Computed values

crystal	space group	system	functional	remark	substitutional energy [eV]
orthorhombic SrO2	Cmcm	La replacing Sr, site fraction 1/12	DFT-r2SCAN	doubtful	-1.96
willemite (Zn2SiO4)	-	Sb replacing Zn (site 2 of 2), site fraction 1/12	DFT-PBEsol	-	3.57